First-principles data

Crystal	Symmetry	Functional	Result
Mn2NiS4	Fd-3m, no. 227	r2SCAN	shear modulus 40.0 GPa; Young's modulus 102 GPa; Poisson ratio 0.28; density 4.18 g/cm³; hydrostatic bulk modulus 77.2 GPa; universal anisotropy index 0.15
C13H12N2O2	Cc, no. 9	r2SCAN+rVV10	hole mass (along b) 7.0 m_e; hole mass (at 12° from the normal to the bc plane) 9.6 m_e; hole mass (at 12° from c) 29 m_e
PuLi2Rb3F9	P-3m1, no. 164	HSE06	calculated least direct gap 3.99 eV
Cr3Sr5F19	P1, no. 1	r2SCAN+U	electrons per atom (filled shells, Cr 3d) 3.9; band centre from the valence band top (filled shells, Cr 3d) -2.11 eV; electrons per atom (filled shells, F 2p) 5.7; band centre from the valence band top (filled shells, F 2p) -3.45 eV